DFT results

## HfO2 (010) (Pbcn), 11.4 Å thin film
SevenNet-l3i5 (machine-learned potential) results
surface energy γ: 1.19 J m-2

## ZnTa2O6 (Imm2)
HISS results
remark: doubtful
average electron effective mass: 0.83 m₀

## BaZn2Al (11-20) (R-3m), 6.6 Å thin film
DFT-r2SCAN results
E_vac − EF: 3.22 eV

## Ca2BiAsO6 (Cmc2_1), Ti dopant on a Bi site (Ti(Bi)), 1/4 substitution
DFT-HSE06 results
a: 8.923 angstrom
unit-cell parameter b: 12.01 angstrom
unit-cell edge length c: 5.505 angstrom
mean distance between the dopant and its 4 nearest neighbours: 1.941 angstrom
relative change in volume per atom: -1.066 %

## Sc5As4Se (110) (I4/m), 6.0 Å thin film
DFT (LDA) results
E_vac − EF: 4.04 eV

## Ba2SrCr2O8 (R3m), neutral Cr vacancy (site 1 of 2), 26-atom cell
DFT-PBEsol results
density of states within about 0.4 eV of the Fermi energy: 0.512 states/eV per atom
spin polarization around the Fermi energy: 7.05 %
net spin magnetisation per cell: 4.281 μ_B
maximum local spin moment: 0.895 μ_B

## Pt2AgGa (P4/mmm), Si dopant on a Ga site (Si(Ga)), 1/8 substitution
SOGGA results
density of states within about 0.4 eV of the Fermi energy: 0.261 states/eV per atom

## IrRh5Al6 (C2/m), Zn dopant on an Al site (Zn(Al)) (next to 2 Ir and 6 Rh), 1/18 substitution
DFT-r2SCAN results
a: 4.216 angstrom
unit-cell parameter b: 12.65 angstrom
unit-cell edge length c: 5.958 angstrom
mean distance between the dopant and its 8 nearest neighbours: 2.604 angstrom
relative change in volume per atom: -0.030 %

## LaTaGe (100) (P4/nmm), 8.1 Å thin film
DFT-HSE06 results
remark: doubtful: it includes the strain energy of another functional's geometry
surface energy γ: 1.55 J m-2

## Ti2Ge (001) (I4/mmm), 21.4 Å thin film
DFT-PBEsol results
density of states within about 0.2 eV of the Fermi energy: 1.083 states/eV per atom

## Ca2Rh3Zn (R-3m), neutral Zn vacancy, 24-atom cell, from the pure elements
r2SCAN+D3(BJ)-ATM results
E_form: 2.47 eV

## Ag2GeS2Te (010) (Imm2), 5.9 Å thin film
r2SCAN+D3(BJ) results
surface energy γ: 0.42 J m-2